Q: What does PET-OMat-S (machine-learned potential) give for Rh5Co [P-3m1, No. 164]?
A: The bulk modulus B_0 is 216 GPa.

Task: estimate the r²SCAN result for Sc2Zr6SO [Fm-3m].
Answer: bulk modulus B_0 114 GPa